Simulation summary

HSE06 run on Al2PAs (P-4m2), Ti replacing Al (TiAl) (next to 4 P), site fraction 1/16 finished: calculated gap between filled and empty levels = 1.622 eV, net spin moment of the cell = 1 μB, largest spin moment on one atom = 0.851 μB
LDA run on gray selenium (Se), Sb at a substitutional site (SbSe), x_Sb = 5.56% finished: calculated gap between filled and empty levels = 0.000 eV